We ran HSE06 on monoclinic NpIn2LiCl6 in C2/m, no. 12 and found that its theoretical least direct gap is 2.97 eV.
When triclinic C32H28Co3N6O10 in P-1, no. 2 is calculated with r2SCAN+rVV10, the nearest neighbours (H–O) is 0.97 Å, the nearest neighbours (N–H) is 1.03 Å, the nearest neighbours (H–C) is 1.08 Å, the nearest neighbours (C–O) is 1.24 Å, the nearest neighbours (N–C) is 1.33 Å and the nearest neighbours (C–C) is 1.38 Å.